InSnO3 (space group P-31m, No. 162); DFT-r2SCAN; elastic tensor component C13 57.91 GPa; elastic tensor component C33 119.4 GPa; elastic tensor component C44 17.65 GPa; νH 0.346; speed of sound (longitudinal, polycrystalline) 4.945 km/s; shear sound speed (polycrystalline) 2.397 km/s